formula & space group & system & observed & functional & remark & result \\
\hline
antifluorite K2O & Fm-3m & +0.8% uniaxial strain along [111] & unstrained K2O (anti-fluorite, Fm-3m): a = 6.436 Å (298 K); unstrained K2O (cubic, Fm-3m): density = 2.32 g/cm³ (293 K, listed as specific gravity) & DFT (PBEsol) & - & cell parameter a 6.352 angstrom; mass per unit volume 2.441 g/cm³; average distance from each atom to its closest neighbor 2.745 angstrom; distance from oxygen to the closest atom in its first coordination shell 2.745 angstrom; maximum distance from O to its first-shell neighbors 2.768 angstrom; average strain perpendicular to the loading direction -0.294 % \\
SrCdF4 & P4/mmm & - & - & PET-MAD-S 1.6 (machine-learned potential) & - & lowest ω$_{opt}$(Γ) (< 0 if imaginary) 113.9 cm^-1 \\
Al1 La1 O6 Sc1 Ti1 & No. 146 & - & - & DFT-LDA & - & volume 11.0 Å3/atom \\
S1 Se3 Ti2 & - & two-dimensional crystal, -0.75% uniaxial strain in its plane, at right angles to a shortest lattice vector & - & DFT (PBEsol) & doubtful & average DOS within approximately ±0.2 eV of the Fermi level 0.255 states/eV per atom \\